compound; space group; method; remark; orientationally averaged electronic relative permittivity εr,∞; isotropically averaged refractive index n(λ → ∞)
NaIn2GaBr4; P2/m; DFT (PBEsol); doubtful; 6.046; 2.459
trigonal LiAcSbH; P3m1, #156; r2SCAN meta-GGA; -; 10.03; 3.166
orthorhombic CsRb₃Sb₂F₁₀; Amm2, #38; r2SCAN meta-GGA; -; 2.333; 1.527
CsRb3Ca4As2Sb2; I4mm; DFT (PBEsol); -; 6.210; 2.492